DFT results

Crystal  Case  Functional  Result
the gas-phase reaction MoH2Cp2 + Si(NH2)3 → MoHCp2 + SiH(NH2)3  second reactant: a molecular model of a K centre, which is a threefold Si with an unpaired electron; surface modeled: silicon nitride  ωB97X-D3(BJ)  Hirshfeld charge on the Mo in the first product 0.36 e; Si-H distance (new bond in the second product) 1.49 Å; Si-H Mayer bond order (new bond in the second product) 0.95; Hirshfeld charge on the Si in the second product 0.42 e
abstraction MoOF$_4$(g) + H(g) → MoOF$_3$(g) + HF(g)  -  ωB97X-D3(BJ)  Hirshfeld charge on the Mo in the first product 1.05 e; H-F distance (new bond in the second product) 0.93 Å; H-F Mayer bond order (new bond in the second product) 0.97